DFT results

At the PET-MAD-S 1.6 (machine-learned potential) level, Ag2 Al1 Sb1 Se4 in Cmme, #67 shows a lowest ω_opt(Γ) (< 0 if imaginary) of -161.4 cm^-1. At the BEEF-vdW level, In7PAs4Sb2 in R3m shows a lowest ω_opt(Γ) (< 0 if imaginary) of 20.33 cm^-1. At the DFT (PBEsol) level, W3Co2Al3 in P-62m shows a lowest ω_opt(Γ) (< 0 if imaginary) of 87.26 cm^-1. At the DFT (PBEsol) level, Co1 Mo1 Ti1 W1 in Imm2, #44 shows a lowest ω_opt(Γ) (< 0 if imaginary) of 138.7 cm^-1. At the LC-ωPBE level, Cd2Ti2SnO8 in C2/m shows a lowest ω_opt(Γ) (< 0 if imaginary) of 46.97 cm^-1. According to optB88-vdW, CB4Cl6O in R3m (at 1.5 GPa) has a lowest ω_opt(Γ) (< 0 if imaginary) of 35.59 cm^-1. At the optB88-vdW level, Ga2PAs in P-4m2 shows a lowest ω_opt(Γ) (< 0 if imaginary) of 61.47 cm^-1. According to r2SCAN+D4, C4H6O2Te2 in P-1, #2 has a lowest ω_opt(Γ) (< 0 if imaginary) of 36.68 cm^-1, a mean high-frequency relative permittivity of 4.098 and a long-wavelength index of refraction (isotropic average) of 2.024. At the SevenNet-l3i5 (machine-learned potential) level, Li2MoO4 (dilithium molybdate) in Fd-3m, #227 shows a lowest ω_opt(Γ) (< 0 if imaginary) of 108.9 cm^-1. At the SevenNet-0+D3(BJ) (machine-learned potential) level, Cs2MgCoAg2S4 in C222 shows a lowest ω_opt(Γ) (< 0 if imaginary) of 15.25 cm^-1. At the PET-OMat-S (machine-learned potential) level, Hf3GaC in Cmcm shows a lowest ω_opt(Γ) (< 0 if imaginary) of 83.59 cm^-1. According to r2SCAN meta-GGA, Cr1 Ni3 S4 in P-43m, #215 has a lowest ω_opt(Γ) (< 0 if imaginary) of 116.0 cm^-1. According to SevenNet-0 (machine-learned potential), F6 Ir1 Mg1 in R-3, #148 has a lowest ω_opt(Γ) (< 0 if imaginary) of 99.20 cm^-1. According to PET-MAD-S 1.6 (machine-learned potential), Mg5Ag6Ga in Immm has a lowest ω_opt(Γ) (< 0 if imaginary) of 38.67 cm^-1. At the MACE-MPA-0 (machine-learned potential) level, Ca2Lu2O5 in P4/mmm shows a lowest ω_opt(Γ) (< 0 if imaginary) of -147.8 cm^-1. At the PET-OMat-S (machine-learned potential) level, La4PtZn2Pd in Pmm2 shows a lowest ω_opt(Γ) (< 0 if imaginary) of 24.34 cm^-1.